Simulation summary

[DFT-LDA] Pt3Al in I4/mcm, Li substituting for Al, 1 in 8 (remark: doubtful: the cell's symmetry or starting geometry may have kept it from a lower structure): density of states within about 0.4 eV of the Fermi energy = 0.626 states/eV per atom
[r²SCAN] Sr₃Ru₂O₇ in No. 68, bismuth-for-ruthenium substitution (BiRu), 1 in 8: density of states within about 0.4 eV of the Fermi energy = 0.236 states/eV per atom, spin polarization near the Fermi level = -74.58 %, net spin magnetisation per cell = 13.14 μB, largest on-site spin moment = 1.294 μB
[DFT-LDA] ZrNi₂In₅ in No. 12, cobalt-for-nickel substitution (CoNi), 1 in 8: density of states within about 0.4 eV of the Fermi energy = 0.434 states/eV per atom
[r²SCAN] HfRhNiSn in No. 216: density of states within about 0.4 eV of the Fermi energy = 0.635 states/eV per atom
[HSE] Mg₁₂RhIn₃ in No. 123: density of states within about 0.4 eV of the Fermi energy = 0.372 states/eV per atom
[optB86b-vdW] AlSnS₂ in No. 166: density of states within about 0.4 eV of the Fermi energy = 0.218 states/eV per atom
[mBEEF] Ga₂Al₃ in No. 166, neutral native aluminum interstitial (Alᵢ), 65-atom cell: density of states within about 0.4 eV of the Fermi energy = 0.356 states/eV per atom
[r2SCAN+rVV10] YAgAl in No. 157, lead-for-silver substitution (PbAg) (next to 6 Al and 3 Y), 1 in 9: density of states within about 0.4 eV of the Fermi energy = 0.439 states/eV per atom
[HSE] Ta₂Ru₃Pd₃ in No. 47, platinum-for-palladium substitution (PtPd) (next to 2 Pd, 6 Ru and 4 Ta), 1 in 12: density of states within about 0.4 eV of the Fermi energy = 0.440 states/eV per atom
[HISS] MgZrPtAg in No. 216, tantalum-for-zirconium substitution (TaZr), 1 in 8: density of states within about 0.4 eV of the Fermi energy = 0.480 states/eV per atom
[v2-sregTM] Sc₈C₄N in No. 166, silicon-for-carbon substitution (SiC) (site 2 of 2), 25% Si (remark: doubtful: the average over energy may be far from the value at the Fermi level itself, and can even change the other way): density of states within about 0.4 eV of the Fermi energy = 0.618 states/eV per atom
[r2SCAN+SOC] Zr₄Ni₇Ge₆ in No. 229, antimony-for-germanium substitution (SbGe), 1 in 12: density of states within about 0.4 eV of the Fermi energy = 0.750 states/eV per atom